Calculated properties

[r²SCAN+U] GdLiO6Ti2 (Pmc2_1): net moment = 0.0 μB/atom
[r2SCAN meta-GGA] ReNi2Os (Pmmn): energy of formation = 0.1 eV/atom
[r²SCAN+rVV10] Bi2HfO4Se (P4/nbm): volume = 15 Å³/atom
[r2SCAN meta-GGA] Br8N4P4 (I-4): electronic permittivity = 3.24